Calculated properties

the Ru adatom on Al/Ru-terminated Os2Al3-type Ru2Al3(112), ideal cut, lowest-energy termination; PBEsol (remark: the same calculation in r2SCAN missed its lab check on pure metals' adatoms; a lower path may exist; this ideal face wouldn't be stable in equilibrium; uses lower magnetic states in which it wasn't relaxed); activation energy for migration across [-110] 1.97 eV; Arrhenius activation energy for diffusion (formation + migration) at right angles to [-110], stoichiometric material at 300 °C 3.13 eV
rock-salt TiC (space group Fm-3m), B migration by the vacancy mechanism, path: the lowest for long-range travel, on C's site, paired with a vacancy of C; PBEsol (remark: not checked against measurements); activation energy for migration 2.28 eV
Ru, vacancy-mediated Ge diffusion on the Ru sublattice, path: the lowest for long-range travel; PBEsol; activation energy for migration 2.13 eV
Al3Li (space group Pm-3m, no. 221), missing Al atom; r²SCAN (remark: this method missed its lab check on diffusion in compounds; its lowest form is Li vacancy plus Li on Al's site); activation energy for migration 0.75 eV; sum of defect formation energy and migration barrier, stoichiometric crystal at 300 °C 1.66 eV; saddle-point energy relative to the unreconstructed defect 0.73 eV
Ni2Al3 (space group P-3m1, no. 164), interstitial Ni; PBEsol (remark: the same calculation in r2SCAN missed its lab check on diffusion in compounds); in-plane migration energy Em (⊥ c) 2.48 eV; activation energy for diffusion in the basal plane (formation + migration), stoichiometric crystal at 300 °C 3.01 eV
Si2N2O (space group Cmc2_1, no. 36), Cl_i migration, path: the lowest for long-range travel along one line, charge -1; HSE06 (remark: not checked against measurements); activation energy for migration 0.57 eV; volume of migration, defined as +∂Em/∂p 1.8 Å3; slope of migration energy vs. tensile biaxial strain in the (001) plane -106 meV/%; slope of the hopping barrier versus tensile strain for uniaxial loading along [100] -17 meV/%
hexagonal close-packed Ti, vacancy-mediated In diffusion on the Ti sublattice, path: the lowest for long-range travel within one plane; r²SCAN; activation energy for migration 0.56 eV
Mo, vacancy-mediated In diffusion on the Mo sublattice, path: the lowest for long-range travel; RPBE; activation energy for migration 1.50 eV